With r²SCAN, we obtain for orthorhombic NiSi2P3 in Imm2, orthorhombic (+3% [100] uniaxial strain) (remark: doubtful) an energy relative to the unstrained cell of 7.085 meV/atom.
Calculations on tetragonal barium trisulfide in P-42_1m, tetragonal (+1.5% equibiaxial strain in (001), other strain components zero) with MACE-MPA-0+D3(BJ) (machine-learned potential) yield an energy relative to the unstrained cell of 3.342 meV/atom and a mean in-plane stress, positive in tension of 1.375 GPa.
With revTPSS, we obtain for tetragonal ordered Ge0.125Si0.875 in I-42m, tetragonal (ε_biax = +3% in the (001) plane) an energy relative to the unstrained cell of 14.62 meV/atom and a mean in-plane stress, positive in tension of 4.564 GPa.
With PBEsol, we obtain for orthorhombic ScGaAlN3 in Imm2, orthorhombic ([010] axis strained by +1.5%, remaining dimensions unchanged) an energy relative to the unstrained cell of 2.115 meV/atom and a uniaxial stress, positive in tension of 4.749 GPa.